First-principles data

We ran PBEsol+D3 on rock-salt AgCl (+1.5% strain applied along the [110] axis) and found that its strain energy is 0.261 meV/atom and its tension-positive uniaxial stress is 0.325 GPa.
We ran PBE+U on Ni2Ga2O5 (space group P6_3/mmc) and found that its average volume per atom is 11.1 Å^3/atom.
We ran MEAM (force field) on MnFe2Ni9 (space group P-3m1) (+1.5% strain applied along the [1-100] axis) and found that its average volume per atom is 11.3 Å^3/atom.
We ran r²SCAN+D3(BJ) on SnZnO2 (space group C2/m) and found that its average volume per atom is 13.0 Å^3/atom.